When MoIrGe (F-43m) (on the lattice of TiIrGe) is calculated with vdW-DF3-opt2, the calculated energy gap is 0.00 eV. When BeAlSiP3 (Cc) is calculated with DFT-HSE06 (remark: doubtful), the CBM effective mass is 0.34 m₀. When B4PAsSb2 (Amm2) is calculated with DFT (LDA), the harmonic mean of the directional hole effective masses is 0.235 m₀. We ran r²SCAN+rVV10 on ordered Al2Hf0.5Zr0.5N2 (P2/m) and found that its calculated energy gap is 0.00 eV. When SrHN (I4mm) is calculated with DFT-HSE06, the lattice constant a is 3.785 Å, the cell parameter along the c axis is 6.006 Å, the density is 3.962 g cm⁻³ and the average nearest-neighbour interatomic distance is 1.499 Å. We ran DFT-PBEsol on Cd2Rb2H4ClF (I4/mmm) and found that its calculated energy gap is 0.00 eV. We ran DFT-PBEsol on Rb2CaThS4 (P2/m) (remark: without LO-TO splitting) and found that its maximum zone-center phonon frequency (no LO-TO splitting) is 289 cm-1. We ran B3LYP on wolframite-type TaGaO4 (P2/c) (-1.2% (001) biaxial strain) and found that its lowest ω_opt(Γ) (< 0 if imaginary) is 116.4 cm-1.